Calculated properties

formula & case & theory & remark & result \\
\hline
Si-Si bond cleavage in SiH$_2$(OH)-Si(OH)$_3$ (a cluster model of silicon) by HF in aqueous solution & 3 further explicit waters, etchant at 1 mol/L, associative path & ωB97M-V/C-PCM//B3LYP-D4 & this method missed its lab check & Gibbs free energy of association of the separated reactants into the reactant complex at 25 °C 16.4 kJ mol⁻¹; G$_{rel}$ of the 1st TS (Si–F formation with 2-fold H transfer, 25 °C, separated reactants as reference) 83.7 kJ mol⁻¹; ΔG for forming the first intermediate, an adduct, from the separate reactants at 25 °C 55.1 kJ mol⁻¹; ΔG(separated reactants → TS2) for Si–Si bond cleavage at 25 °C 83.6 kJ mol⁻¹; Gibbs free energy of the second intermediate (bond cleaved, new group on the central atom) relative to the separated reactants at 25 °C 72.5 kJ mol⁻¹; Gibbs free energy of the product complex relative to the separated reactants at 25 °C -126.6 kJ mol⁻¹ \\
the aqueous cleavage of the Y-O bond of Y(OH)2(H2O)-OSi(OH)3 (a cluster model of a silicate of Y) by F⁻ & 3 further explicit waters, etchant at 1 mol/L, a path on which the metal first binds the new group & r²SCAN-D4/SMD//B3LYP-D4 & this method missed its lab check; includes the metal's uptake of water; the metal may hold too few waters; forms with a further bridge, which can be much lower, were left out & Gibbs free energy of association of the separated reactants into the reactant complex at 25 °C -44.7 kJ mol⁻¹; first transition-state free energy referenced to the reactants at infinite separation (yttrium–fluorine bond formation, 25 °C) -19.1 kJ mol⁻¹; ΔG for forming the first intermediate, with the bond unbroken and a new non-water ligand on the metal, from the separate reactants at 25 °C -58.7 kJ mol⁻¹; Gibbs energy ΔG at 25 °C of transition state 2 (2 hydrogen transfers) referenced to infinitely separated reactants -46.4 kJ mol⁻¹; second-intermediate free energy referenced to the free reactants (bond not yet broken, entering group other than water bonded to the metal, 25 °C) -39.7 kJ mol⁻¹; Gibbs free energy of the product complex relative to the separated reactants at 25 °C -28.4 kJ mol⁻¹ \\
H$_3$PO$_4$-mediated Si–O bond hydrolysis in SiF$_3$–OSi(OH)$_3$ (SiO$_2$ cluster model) in water & 3 further explicit waters, etchant at 1 mol/L, associative path & ωB97M-V/SMD//B3LYP-D4 & this method missed its lab check & Gibbs free energy of association of the separated reactants into the reactant complex at 25 °C 13.6 kJ mol⁻¹; ΔG for forming the first intermediate, an adduct, from the separate reactants at 25 °C 11.4 kJ mol⁻¹; free energy of the second transition state (formation of the Si–O bond) relative to the isolated reactants at 25 °C 37.5 kJ mol⁻¹; free energy of intermediate 2 (an adduct) with respect to the isolated reactants at 25 °C 19.4 kJ mol⁻¹; relative free energy ΔG of the adduct INT3 at 25 °C with the separated reactants as reference 30.6 kJ mol⁻¹; relative Gibbs energy of TS4 (Si-O bond breaking, 25 °C, separated reactants set to zero) 39.8 kJ mol⁻¹ \\
the aqueous cleavage of the B-F bond of [BF3-F]⁻ by acid hydrolysis with H3O⁺ & 3 further explicit waters, etchant at 1 mol/L, direct path with no adduct & LC-ωPBE-D3(BJ)/SMD//B3LYP-D4 & this method missed its lab check & Gibbs free energy of association of the separated reactants into the reactant complex at 25 °C 31.0 kJ mol⁻¹; G(TS) − G(separated reactants) for B–O bond making, B–F bond breaking and 2 H transfers at 25 °C 134.4 kJ mol⁻¹; Gibbs free energy of the product complex relative to the separated reactants at 25 °C 54.4 kJ mol⁻¹ \\
Si-H cleavage reaction between the F⁻ anion and silicon in aqueous media (cluster model: Si(SiH$_3$)(OH)$_2$-H) & 3 further explicit waters, etchant at 1 mol/L, associative path & ωB97M-V/SMD//B3LYP-D4 & this method missed its lab check & Gibbs free energy of association of the separated reactants into the reactant complex at 25 °C 15.4 kJ mol⁻¹; first transition-state free energy referenced to the reactants at infinite separation (silicon–fluorine bond formation, 25 °C) 32.5 kJ mol⁻¹; ΔG for forming the first intermediate, an adduct, from the separate reactants at 25 °C 25.5 kJ mol⁻¹; Gibbs free energy of TS2 (Si–H bond cleavage) relative to the separated reactants at 25 °C 64.7 kJ mol⁻¹; Gibbs free energy of the second intermediate (bond cleaved, new group on the central atom) relative to the separated reactants at 25 °C 60.5 kJ mol⁻¹; ΔG‡ for H transfer via TS3 measured from the separated reactants at 25 °C 68.2 kJ mol⁻¹ \\
aqueous reaction in which the HO$_2$⁻ anion oxidizes the germanium–silicon bond of the SiGe model cluster GeH$_2$(OH)-SiH$_3$ & 3 further explicit waters, etchant at 1 mol/L, multistep oxidation & LC-ωPBE-D3(BJ)/SMD//B3LYP-D4 & this method missed its lab check & Gibbs free energy of association of the separated reactants into the reactant complex at 25 °C 12.1 kJ mol⁻¹; ΔG‡(TS1) vs. separated reactants (Si–O formation + H transfer, 25 °C) 30.8 kJ mol⁻¹; G$_{rel}$ (intermediate, scissile bond intact, 25 °C, zero at separated reactants) 16.4 kJ mol⁻¹; Gibbs energy of the second transition state relative to the separated reactants (Ge-O forms, Ge-Si breaks and O-O breaks, 25 °C) 59.0 kJ/mol; Gibbs free energy of the product complex relative to the separated reactants at 25 °C -444.9 kJ mol⁻¹ \\
the aqueous cleavage of the Si-Si bond of Si(SiH3)F2-SiH3 (a cluster model of silicon) by water (helped by HF) & 3 further explicit waters, etchant at 1 mol/L, associative path & r²SCAN-D4/SMD//B3LYP-D4 & this method missed its lab check & Gibbs free energy of association of the separated reactants into the reactant complex at 25 °C 29.5 kJ mol⁻¹; ΔG‡(TS1) vs. separated reactants (Si–O formation + H transfer, 25 °C) 47.8 kJ mol⁻¹; ΔG for forming the first intermediate, an adduct, from the separate reactants at 25 °C 33.6 kJ mol⁻¹; ΔG(separated reactants → TS2) for Si–Si bond cleavage at 25 °C 89.5 kJ mol⁻¹; Gibbs free energy of the second intermediate (bond cleaved, new group on the central atom) relative to the separated reactants at 25 °C 66.9 kJ mol⁻¹; relative free energy of TS3 (4 H transfers, 25 °C, isolated reactants = 0) 62.8 kJ mol⁻¹ \\
Si cluster model Si(SiH$_3$)F$_2$-SiH$_3$ undergoing Si-Si oxidation by aqueous peroxyacetic acid & 3 further explicit waters, etchant at 1 mol/L, multistep oxidation & PBE0-D3(BJ)/SMD//B3LYP-D4 & this method missed its lab check & Gibbs free energy of association of the separated reactants into the reactant complex at 25 °C 28.1 kJ mol⁻¹; ΔG‡(TS1) vs. separated reactants (Si–O formation + H transfer, 25 °C) 36.2 kJ mol⁻¹; free energy of the adduct intermediate relative to the isolated reactants at 25 °C 30.3 kJ mol⁻¹; free energy of the second transition state (formation of the Si-O bond with cleavage of the Si-Si and O-O bonds) with respect to the isolated reactants at 25 °C 45.7 kJ mol⁻¹; Gibbs free energy of the product complex relative to the separated reactants at 25 °C -506.1 kJ mol⁻¹ \\
aqueous etch step in which H$_3$PO$_4$ breaks the Si-N bond of Si(OH)$_2$-NH in silicon nitride modeled as the ring cluster Si(OH)$_2$NH(SiH$_2$NH)$_3$ & 3 further explicit waters, etchant at 1 mol/L, associative path & ωB97M-V/SMD//B3LYP-D4 & this method missed its lab check & Gibbs free energy of association of the separated reactants into the reactant complex at 25 °C 19.4 kJ mol⁻¹; first transition-state free energy referenced to the reactants at infinite separation (silicon–oxygen bond formation, 25 °C) 38.4 kJ mol⁻¹; free energy of the adduct intermediate relative to the isolated reactants at 25 °C 6.2 kJ mol⁻¹; Gibbs free energy of TS2 (Si–N bond cleavage) relative to the separated reactants at 25 °C 21.6 kJ mol⁻¹; Gibbs free energy of the product complex relative to the separated reactants at 25 °C -38.5 kJ mol⁻¹ \\
the aqueous cleavage of the Ge-Si bond of Ge(OSiH3)2(SiH3)-SiH3 (a cluster model of SiGe under its native oxide) by F⁻ & 3 further explicit waters, etchant at 1 mol/L, associative path & PBE0-D3(BJ)/SMD//B3LYP-D4 & this method missed its lab check & Gibbs free energy of association of the separated reactants into the reactant complex at 25 °C 18.9 kJ mol⁻¹; ΔG for forming the first intermediate, an adduct, from the separate reactants at 25 °C 25.4 kJ mol⁻¹; Gibbs energy of the second transition state relative to the separated reactants (Ge-O forms and Ge-Si breaks, 25 °C) 141.0 kJ/mol; Gibbs free energy of the second intermediate (bond cleaved, new group on the central atom) relative to the separated reactants at 25 °C 134.7 kJ mol⁻¹; Gibbs free energy of the product complex relative to the separated reactants at 25 °C 9.7 kJ mol⁻¹ \\
the aqueous cleavage of the In-O bond of In(OH)2(H2O)-OIn(OH)2(H2O) (a cluster model of In2O3) by water & 3 further explicit waters, in pure water, hydrolysis & ωB97M-V/C-PCM//B3LYP-D4 & this method missed its lab check; includes the metal's uptake of water; the metal may hold too few waters; forms with a further bridge, which can be much lower, were left out & Gibbs free energy of association of the separated reactants into the reactant complex at 25 °C -59.6 kJ mol⁻¹; Gibbs free energy of activation for In–O bond cleavage at 25 °C relative to the separated reactants -17.3 kJ mol⁻¹; Gibbs free energy of the product complex relative to the separated reactants at 25 °C -12.7 kJ mol⁻¹ \\
aqueous Al(OH)F(H$_2$O)-OAl(OH)$_2$(H$_2$O) + H$_3$PO$_4$ reaction (Al–O cleavage, Al$_2$O$_3$ cluster model) & 3 further explicit waters, etchant at 1 mol/L, a path on which the metal first binds the new group & r²SCAN-D4/SMD//B3LYP-D4 & this method missed its lab check; includes the metal's uptake of water; the metal may hold too few waters; forms with a further bridge, which can be much lower, were left out & Gibbs free energy of association of the separated reactants into the reactant complex at 25 °C -34.2 kJ mol⁻¹; first transition-state free energy referenced to the reactants at infinite separation (aluminum–oxygen bond formation, 25 °C) -11.8 kJ mol⁻¹; Gibbs free energy of the intermediate (bond intact, new non-water ligand on the metal) relative to the separated reactants at 25 °C -73.0 kJ mol⁻¹; free energy of the second transition state (Al–O bond breaking and hydrogen transfer) with respect to the isolated reactants at 25 °C -27.3 kJ mol⁻¹; Gibbs free energy of the product complex relative to the separated reactants at 25 °C -43.2 kJ mol⁻¹ \\
the aqueous cleavage of the Si-O bond of Si(OH)3-OTi(OH)3 (a cluster model of a silicate of Ti) by H3PO4 & 3 further explicit waters, etchant at 1 mol/L, associative path & LC-ωPBE-D3(BJ)/SMD//B3LYP-D4 & this method missed its lab check; includes the metal's uptake of water; the metal may hold too few waters; forms with a further bridge, which can be much lower, were left out & Gibbs free energy of association of the separated reactants into the reactant complex at 25 °C 12.8 kJ mol⁻¹; first transition-state free energy referenced to the reactants at infinite separation (silicon–oxygen bond formation, 25 °C) 61.9 kJ mol⁻¹; ΔG for forming the first intermediate, an adduct, from the separate reactants at 25 °C 46.0 kJ mol⁻¹; relative Gibbs energy of TS2 (hydrogen transfer, 25 °C, separated reactants as zero) 72.3 kJ mol⁻¹; free energy of intermediate 2 (an adduct) with respect to the isolated reactants at 25 °C 50.1 kJ mol⁻¹; Gibbs free energy of TS3 (Si-O bond cleavage and H transfer) relative to the separated reactants at 25 °C 69.3 kJ mol⁻¹ \\
oxidation of the SiGe model compound Ge(SiH$_3$)$_2$F–H at the Ge–H bond with HO$_2$⁻ in aqueous solution & 3 further explicit waters, etchant at 1 mol/L, multistep oxidation & r²SCAN-D4/SMD//B3LYP-D4 & this method missed its lab check & Gibbs free energy of association of the separated reactants into the reactant complex at 25 °C 11.7 kJ mol⁻¹; free energy of the adduct intermediate relative to the isolated reactants at 25 °C -17.9 kJ mol⁻¹; Gibbs energy of the second transition state relative to the separated reactants (Ge-O forms, H-O forms, Ge-H breaks, O-O breaks and H transfer, 25 °C) 53.7 kJ/mol; Gibbs free energy of the product complex relative to the separated reactants at 25 °C -382.3 kJ mol⁻¹ \\
aqueous cleavage of the Ge-S bond of Ge(OH)3-SGeH3 (a cluster model of sulfur-passivated germanium) by H3PO4 & 3 further explicit waters, etchant at 1 mol/L, associative path & ωB97M-V/SMD//B3LYP-D4 & this method missed its lab check & Gibbs free energy of association of the separated reactants into the reactant complex at 25 °C 28.4 kJ mol⁻¹; ΔG‡(TS1) vs. separated reactants (Ge–O formation + H transfer, 25 °C) 66.0 kJ mol⁻¹; free energy of the adduct intermediate relative to the isolated reactants at 25 °C 22.5 kJ mol⁻¹; free energy of the second transition state (Ge–S bond breaking and hydrogen transfer) with respect to the isolated reactants at 25 °C 85.2 kJ mol⁻¹; Gibbs free energy of the product complex relative to the separated reactants at 25 °C 34.2 kJ mol⁻¹ \\
aqueous Hf-O scission with HF$_2$⁻ as the etching species (Hf(OH)$_3$-OHf(OH)$_3$ cluster for HfO$_2$) & 1 further explicit water, etchant at 1 mol/L, a path on which the metal first binds the new group & LC-ωPBE-D3(BJ)/SMD//B3LYP-D4 & this method missed its lab check; includes the metal's uptake of water; the metal may hold too few waters; with so few waters the separated reactants lie too high, so the etchant seems too reactive; forms with a further bridge, which can be much lower, were left out & Gibbs free energy of association of the separated reactants into the reactant complex at 25 °C -4.4 kJ mol⁻¹; ΔG for forming the first intermediate, with the bond unbroken and a new non-water ligand on the metal, from the separate reactants at 25 °C -67.8 kJ mol⁻¹; free energy of the second transition state (formation of the Hf–F bond) relative to the isolated reactants at 25 °C -45.4 kJ mol⁻¹; second-intermediate free energy referenced to the free reactants (bond not yet broken, entering group other than water bonded to the metal, 25 °C) -126.3 kJ mol⁻¹; ΔG‡ for H transfer via TS3 measured from the separated reactants at 25 °C -78.5 kJ mol⁻¹; G(INT3) − G(separated reactants) at 25 °C with the bond intact and a new non-water group bound to the metal -136.2 kJ mol⁻¹ \\